Simulation summary

compound & space group & case & functional & result \\
\hline
SiSn & Cm & - & GFN1-xTB (tight binding) & atomic volume 27 Å^3/atom \\
Zn2Cd4S3Se3 & P3m1 & under biaxial strain of +0.75% in the (0001) plane & Stillinger-Weber (force field) & strain energy 1.157 meV/atom; half-trace of the in-plane stress tensor (compression negative) 1.012 GPa \\